Calculated properties

formula	symmetry	case	functional	result
Rb2MgTe2	Ibam	-	AMSET without the carriers' screening of phonons (r2SCAN's bands fitted to HSE06's, with spin-orbit coupling)	AMSET electron drift mobility at T = 300 K 44 cm2/V·s; (S²σ)_max (n-type, T = 300 K, AMSET) 1.2 μW/(cm K²); AMSET thermopower at n = 10¹⁹ cm⁻³ and T = 300 K -146 μV/K; peak n-type ZT at 300 K with an assumed lattice thermal conductivity 0.04; AMSET-calculated n-type mobility at 300 K along the axis with the second-highest mobility 44 cm2/V·s; intrinsic electron–polar-phonon scattering rate at 300 K 157.9 per ps
KNaO	P4/nmm	temperature: 300, carriers: electrons, doping: 19	AMSET in r2SCAN	AMSET electron drift mobility at T = 300 K 25 cm2/V·s; AMSET thermopower at n = 10¹⁹ cm⁻³ and T = 300 K -161 μV/K; (S²σ)_max (n-type, T = 300 K, AMSET) 2.8 μW/(cm K²)
MgCdZn2Te4	I-4	temperature: 300, bands: hse06, carriers: electrons, doping: 19	AMSET (r2SCAN's bands fitted to HSE06's, with spin-orbit coupling)	AMSET electron drift mobility at T = 300 K 427 cm2/V·s; AMSET-calculated n-type mobility at 300 K along the axis with the second-highest mobility 429 cm2/V·s; Fröhlich scattering fraction for electrons in the impurity-free crystal at 300 K 97 %; intrinsic electron–polar-phonon scattering rate at 300 K 28.2 per ps; electron drift mobility μ computed using AMSET at a carrier density of 10¹⁹ cm⁻³ and 300 K 396 cm2/V·s; electrical conductivity σ calculated with AMSET for 10¹⁹ cm⁻³ electron doping at 300 K 634 S/cm
Ge4Te3Se	R3m	-	AMSET without the carriers' screening of phonons (r2SCAN's bands fitted to HSE06's, with spin-orbit coupling)	AMSET electron drift mobility at T = 300 K 167 cm2/V·s; (S²σ)_max (n-type, T = 300 K, AMSET) 15.2 μW/(cm K²); AMSET thermopower at n = 10¹⁹ cm⁻³ and T = 300 K -222 μV/K; peak n-type ZT at 300 K with an assumed lattice thermal conductivity 0.34; AMSET-calculated n-type mobility at 300 K along the axis with the second-highest mobility 100 cm2/V·s; intrinsic electron–polar-phonon scattering rate at 300 K 27.0 per ps
stannite Cu2ZnSiTe4	I-42m	-	AMSET without the carriers' screening of phonons (r2SCAN's bands fitted to HSE06's, with spin-orbit coupling)	AMSET electron drift mobility at T = 300 K 568 cm2/V·s; (S²σ)_max (n-type, T = 300 K, AMSET) 15.5 μW/(cm K²); AMSET thermopower at n = 10¹⁹ cm⁻³ and T = 300 K -195 μV/K; peak n-type ZT at 300 K with an assumed lattice thermal conductivity 0.36; AMSET-calculated n-type mobility at 300 K along the axis with the second-highest mobility 592 cm2/V·s; intrinsic electron–polar-phonon scattering rate at 300 K 10.5 per ps
delafossite CuAlO2	R-3m	temperature: 300, carriers: electrons, doping: 19	AMSET in r2SCAN	AMSET electron drift mobility at T = 300 K 105 cm2/V·s; AMSET thermopower at n = 10¹⁹ cm⁻³ and T = 300 K -260 μV/K; (S²σ)_max (n-type, T = 300 K, AMSET) 5.6 μW/(cm K²)
CaB2C6	Fmm2	-	AMSET without the carriers' screening of phonons (r2SCAN's bands fitted to HSE06's, with spin-orbit coupling)	AMSET electron drift mobility at T = 300 K 335 cm2/V·s; (S²σ)_max (n-type, T = 300 K, AMSET) 12.3 μW/(cm K²); AMSET thermopower at n = 10¹⁹ cm⁻³ and T = 300 K -212 μV/K; peak n-type ZT at 300 K with an assumed lattice thermal conductivity 0.29; AMSET-calculated n-type mobility at 300 K along the axis with the second-highest mobility 452 cm2/V·s; intrinsic electron–polar-phonon scattering rate at 300 K 18.9 per ps
Zn3TeS2	Cc	-	AMSET without the carriers' screening of phonons (r2SCAN's bands fitted to HSE06's, with spin-orbit coupling)	AMSET electron drift mobility at T = 300 K 355 cm2/V·s; (S²σ)_max (n-type, T = 300 K, AMSET) 2.8 μW/(cm K²); AMSET thermopower at n = 10¹⁹ cm⁻³ and T = 300 K -103 μV/K; peak n-type ZT at 300 K with an assumed lattice thermal conductivity 0.08; AMSET-calculated n-type mobility at 300 K along the axis with the second-highest mobility 352 cm2/V·s; intrinsic electron–polar-phonon scattering rate at 300 K 27.6 per ps